{"formula": "ordered Ta1.5Nb0.5O5", "sg": "Amm2, no. 38", "case": "+1% uniaxial strain along [100]", "xc": "CHGNet 0.3.0 (machine-learned potential)", "strain energy per atom [meV per atom]": 0.754, "uniaxial stress (tension positive) [GPa]": 1.351}
{"formula": "WTiO4", "sg": "Cmmm, no. 65", "case": "+2% biaxial strain in the (010) plane", "xc": "r2SCAN", "remark": "doubtful", "strain energy per atom [meV per atom]": 16.52}
{"formula": "PbZrO3", "sg": "Amm2, no. 38", "case": "-2.4% uniaxial strain along [100], other dimensions held", "xc": "PET-OMAD-S+D3(BJ) (machine-learned potential)", "strain energy per atom [meV per atom]": 6.557, "uniaxial stress (tension positive) [GPa]": -6.292}
{"formula": "Bi3Te2Se", "sg": "P3m1", "case": "-0.8% biaxial strain in the (0001) plane", "xc": "PET-MAD-S 1.6+D3(BJ) (machine-learned potential)", "strain energy per atom [meV per atom]": 0.694, "avg. in-plane stress (+ = tension) [GPa]": -0.408}
{"formula": "trigonal Se", "sg": "P3_221, no. 154", "case": "-1.2% biaxial strain in the (10-10) plane", "xc": "PBE+D3(BJ)", "strain energy per atom [meV per atom]": 1.493, "avg. in-plane stress (+ = tension) [GPa]": -0.788}
{"formula": "PdPb2", "sg": "I4/mcm, no. 140", "case": "-0.5% biaxial strain in the (001) plane", "xc": "PET-OMat-S (machine-learned potential)", "strain energy per atom [meV per atom]": 0.378, "avg. in-plane stress (+ = tension) [GPa]": -0.510}
{"formula": "Rb2PdC2", "sg": "P-3m1, no. 164", "case": "+1.5% biaxial strain in the (0001) plane", "xc": "PET-MAD-S 1.6+D3(BJ) (machine-learned potential)", "strain energy per atom [meV per atom]": 2.161, "avg. in-plane stress (+ = tension) [GPa]": 0.862}
{"formula": "Sn4SSe2Te", "sg": "Pmm2, no. 25", "case": "+2% biaxial strain in the (001) plane", "xc": "LDA", "strain energy per atom [meV per atom]": 6.933, "avg. in-plane stress (+ = tension) [GPa]": 2.014}
{"formula": "4H-Ge", "case": "-3% biaxial strain in the (0001) plane", "xc": "PBEsol", "strain energy per atom [meV per atom]": 22.32, "avg. in-plane stress (+ = tension) [GPa]": -5.445}
{"formula": "ordered PtIn1.5Al0.5", "sg": "Cmmm, no. 65", "case": "-1.5% biaxial strain in the (001) plane", "xc": "PET-MAD-S 1.6 (machine-learned potential)", "strain energy per atom [meV per atom]": 3.383, "avg. in-plane stress (+ = tension) [GPa]": -1.840}
{"formula": "Si5CGe4", "sg": "R3m", "case": "+1% uniaxial strain along [0001]", "xc": "MACE-MPA-0 (machine-learned potential)", "strain energy per atom [meV per atom]": 0.765, "uniaxial stress (tension positive) [GPa]": 1.245}
{"formula": "chalcopyrite CuInSe2", "sg": "I-42d, no. 122", "case": "+1.5% shear strain between [100] and [001]", "xc": "LDA", "strain energy per atom [meV per atom]": 0.500, "shear stress [GPa]": 0.450}
{"formula": "PdS2", "sg": "Pbca, no. 61", "case": "-3% uniaxial strain along [001]", "xc": "PBE+D3(BJ)", "remark": "doubtful: the k-mesh, or the interpolation on it, may be too coarse", "strain energy per atom [meV per atom]": 1.631, "uniaxial stress (tension positive) [GPa]": -0.930}
{"formula": "ordered Ta0.5Nb0.5N", "sg": "P-6m2, no. 187", "case": "-1.2% biaxial strain in the (0001) plane", "xc": "MACE-MPA-0 (machine-learned potential)", "strain energy per atom [meV per atom]": 8.042, "avg. in-plane stress (+ = tension) [GPa]": -9.929}
{"formula": "HfMo2N3", "sg": "C2/m, no. 12", "case": "+1.6% biaxial strain in the (010) plane", "xc": "PET-MAD-S 1.6 (machine-learned potential)", "strain energy per atom [meV per atom]": 9.348, "avg. in-plane stress (+ = tension) [GPa]": 8.743}
{"formula": "cubic BaTiO3", "case": "+2.4% biaxial strain in the (111) plane", "xc": "PET-OMat-S (machine-learned potential)", "strain energy per atom [meV per atom]": 16.11, "avg. in-plane stress (+ = tension) [GPa]": 7.892}